Calculated properties

Q: What does r2SCAN+D3(BJ) give for Mg2CdHgS2Se2 (Pmm2) (+3% biaxial strain in the (010) plane)?
A: The energy relative to the unstrained cell is 12.18 meV/atom and the mean in-plane stress, positive in tension is 2.578 GPa.

Q: What does CHGNet 0.3.0 (machine-learned potential) give for AuCo₃Ca₂ (R-3m) (+2% isotropic strain within the (10-10) plane)?
A: The energy relative to the unstrained cell is 5.102 meV/atom and the mean in-plane stress, positive in tension is 2.167 GPa.

Task: estimate the r2SCAN result for Hg₂Cd₃S₄Te (Imm2) (+3% isotropic strain within the (100) plane).
Answer: energy relative to the unstrained cell 12.27 meV/atom and mean in-plane stress, positive in tension 2.377 GPa

Q: What does PBEsol give for ZnBeTe₂ (Pmn2₁) (under uniaxial strain of +2.4% in the [001] direction, other dimensions fixed)?
A: The energy relative to the unstrained cell is 3.662 meV/atom and the uniaxial stress, positive in tension is 1.951 GPa.

Q: What does PBEsol give for thortveitite-type Sc2Ge2O7 (C2/m) (+0.75% biaxial strain in the (100) plane)?
A: The energy relative to the unstrained cell is 0.764 meV/atom and the mean in-plane stress, positive in tension is 1.311 GPa.

Q: What does r2SCAN give for NbTaLi₂O₆ (Amm2) ((001) in-plane biaxial strain of +1%, no out-of-plane cell relaxation)?
A: The energy relative to the unstrained cell is 1.837 meV/atom and the mean in-plane stress, positive in tension is 2.059 GPa.

Q: What does vdW-DF2 give for PbMg₂SiSb₄ (I-4) (-0.8% isotropic strain within the (001) plane)?
A: The energy relative to the unstrained cell is 0.626 meV/atom and the mean in-plane stress, positive in tension is -0.342 GPa.

Q: What does HSEsol give for Ni2AgCuIn2 (P3m1) (-3% biaxial strain in the (11-20) plane) (remark: doubtful)?
A: The energy relative to the unstrained cell is 18.18 meV/atom.

Q: What does r2SCAN give for Zn₃Cd₃S₂Se₄ (P3m1) (uniaxial strain ε = -0.8% along [1-100])?
A: The energy relative to the unstrained cell is 0.278 meV/atom and the uniaxial stress, positive in tension is -0.453 GPa.

Task: estimate the r2SCAN+D4 result for Cd₃MgSeTe₃ (R3m) (under +3.6% shear between [11-20] and [0001]).
Answer: energy relative to the unstrained cell 1.630 meV/atom and shear stress 0.445 GPa

Task: estimate the PET-OMAD-S (machine-learned potential) result for PtSe (R3m) (+3% isotropic strain within the (0001) plane).
Answer: energy relative to the unstrained cell 12.98 meV/atom and mean in-plane stress, positive in tension 3.488 GPa

Task: estimate the PET-OMat-S (machine-learned potential) result for hexagonal Mn3Ge (P63/mmc) (+2.4% biaxial strain in the (0001) plane, other dimensions held).
Answer: energy relative to the unstrained cell 6.822 meV/atom and mean in-plane stress, positive in tension 3.444 GPa

Task: estimate the r2SCAN result for Al₂GaInN₄ (Amm2) (-1.5% isotropic strain within the (001) plane).
Answer: energy relative to the unstrained cell 4.373 meV/atom and mean in-plane stress, positive in tension -3.866 GPa

Task: estimate the MS1 result for Al2PSb (R3m) (-4.5% biaxial strain in the (10-10) plane, other dimensions held).
Answer: energy relative to the unstrained cell 58.62 meV/atom and mean in-plane stress, positive in tension -9.094 GPa

Q: What does r2SCAN give for KBr₂ (C2/m) (+3% isotropic strain within the (100) plane)?
A: The energy relative to the unstrained cell is 2.509 meV/atom and the mean in-plane stress, positive in tension is 0.334 GPa.

Q: What does LDA give for MgO (Fm-3m) (uniaxial strain ε = +1% along [111])?
A: The energy relative to the unstrained cell is 1.019 meV/atom and the uniaxial stress, positive in tension is 3.507 GPa.

Task: estimate the SevenNet-0 (machine-learned potential) result for Mg₃RbCs₂H₉ (R-3m) (uniaxial strain ε = -2% along [11-20]).
Answer: energy relative to the unstrained cell 0.611 meV/atom and uniaxial stress, positive in tension -0.602 GPa

Q: What does PET-OMAD-S (machine-learned potential) give for Sc₃Sb₂Se (Immm) (uniaxial strain ε = -2.4% along [100])?
A: The energy relative to the unstrained cell is 3.432 meV/atom and the uniaxial stress, positive in tension is -1.999 GPa.

Q: What does PBEsol give for ZnBeGe₂As₄ (I-4) (uniaxial strain ε = +0.5% along [110])?
A: The energy relative to the unstrained cell is 0.193 meV/atom and the uniaxial stress, positive in tension is 0.590 GPa.

Q: What does PBEsol give for Ga₂LiRbS₄ (I-4) (+1% isotropic strain within the (100) plane)?
A: The energy relative to the unstrained cell is 0.754 meV/atom and the mean in-plane stress, positive in tension is 0.513 GPa.

Q: What does PET-OMAD-S (machine-learned potential) give for antifluorite K₂S (uniaxial strain ε = +1% along [111])?
A: The energy relative to the unstrained cell is 0.249 meV/atom and the uniaxial stress, positive in tension is 0.242 GPa.

Q: What does r2SCAN give for ZnCN₂ (R-3m) (-1.6% isotropic strain within the (11-20) plane)?
A: The energy relative to the unstrained cell is 5.144 meV/atom and the mean in-plane stress, positive in tension is -4.888 GPa.

Q: What does rev-vdW-DF2 give for Ga₂In₂AsSb₃ (Pmm2) (-1% isotropic strain within the (100) plane)?
A: The energy relative to the unstrained cell is 1.588 meV/atom and the mean in-plane stress, positive in tension is -0.839 GPa.

Task: estimate the HSE06+D3(BJ) result for MoZrS₄ (Pmmn) (uniaxial strain ε = +1.2% along [100]).
Answer: energy relative to the unstrained cell 1.510 meV/atom and uniaxial stress, positive in tension 2.047 GPa